{"compound": "bare TiO2 anatase (101) surface", "system": "surface Ti atom (bonded to 5 O, and to O of the adsorbate; 0.7 Å below the adsorbate-free surface's top heavy atom) beside intact adsorbed iPrOH, adsorbed at an areal density of 0.86/nm²", "method": "PBEsol ΔSCF on r2SCAN+rVV10 geometries", "remark": "less sure for a transition metal in a compound", "Ti 2p3/2 core-level shift with respect to the substrate line [eV]": 0.04}